Computed values

the first transition state in the aqueous cleavage of the Si-N bond of Si(NH2)2(OH)-NHSiH3 (a cluster model of silicon nitride) by HF2⁻, 4 further explicit waters, etchant at 1 mol/L, associative path; at this point: Si-F forms
functional: ωB97M-V/SMD//B3LYP-D4
Si-N Wiberg bond order (bond to the leaving group): 0.81
intrinsic atomic orbital charge on the central Si: 1.81 e
intrinsic atomic orbital charge on the leaving N: -1.18 e
Si-F Wiberg bond order (forming bond): 0.15